Simulation summary

1. Mn2PtAl3 in Pmmm, spins 90° spiral: LDA (remark: doubtful: it includes the strain energy of another functional's geometry) energy relative to the parallel start 1.985 meV per Mn atom
2. ordered NaTa<sub>0.5</sub>Nb<sub>0.5</sub>O<sub>3</sub> in Imm2, #44: mBEEF mean electron mass 0.49 m_e
3. Ta<sub>3</sub>NaK<sub>2</sub>O<sub>9</sub> in P-3m1, #164, -1.6% biaxial strain in the (0001) plane: MACE-MPA-0 (machine-learned potential) volume 12.7 Å³/atom
4. AgFe<sub>8</sub> in I4/mmm, #139, -3.6% biaxial strain in the (001) plane, other dimensions held: r²SCAN density of states within about 0.2 eV of the Fermi level 0.576 states/eV per atom, spin polarisation near the Fermi level -58.31 %, largest spin moment on one atom 2.649 μB
5. NbCs<sub>3</sub>O<sub>4</sub> in Imm2, #44, -0.75% biaxial strain in the (001) plane: r²SCAN mean electron mass 0.55 m_e
6. Pd<sub>3</sub>CaGe in Imma, #74: r2SCAN-L density of states within about 0.2 eV of the Fermi level 0.429 states/eV per atom
7. Ni<sub>2</sub>CoFe<sub>5</sub> in I4/mmm, #139, +2% biaxial strain in the (001) plane, other dimensions held: MACE-MPA-0 (machine-learned potential) energy relative to the unstrained cell 8.975 meV/atom, mean in-plane stress, positive in tension 5.970 GPa
8. Pb<sub>6</sub>ScCa in P4/mmm, #123: r²SCAN density 9.664 g/cm³, mean distance to the nearest neighbour 3.385 Å, lattice constant a 4.876 Å, lattice constant c 9.601 Å, mean distance from the Pb site to its 12 nearest neighbours 3.430 Å
9. SiSSe in Ima2: HSE06+D3 mean electron mass 0.87 m_e
10. Cu<sub>2</sub>PtTa in Pmmn, #59: SevenNet-l3i5 (machine-learned potential) volume 14.3 Å³/atom
11. PtCs<sub>4</sub>O<sub>4</sub> in C2/m, #12, -3% biaxial strain in the (001) plane: SevenNet-0 (machine-learned potential) energy relative to the unstrained cell 8.339 meV/atom, mean in-plane stress, positive in tension -1.789 GPa
12. In<sub>2</sub>MgS<sub>3</sub> in P-3m1, #164: PBEsol bulk modulus 68 GPa
13. ordered MgS<sub>0.5</sub>Se<sub>0.5</sub> in P3m1, #156: r²SCAN shear modulus (Hill average) 19.23 GPa, Young's modulus (Hill average) 51.67 GPa, elastic constant C11 83.22 GPa, elastic constant C12 45.50 GPa, elastic constant C13 38.67 GPa
14. CSe<sub>2</sub> (carbon diselenide) in Cmce, #64, at 4 GPa: rVV10 volume 22.1 Å³/atom
15. KLaSeTe in R3m, #160: PET-OMat-S (machine-learned potential) (remark: without LO-TO splitting) top optical phonon 153 cm-1
16. Co3Ga2SnGe in C2/c, spins ferromagnetic: r²SCAN energy of formation -0.04 eV/atom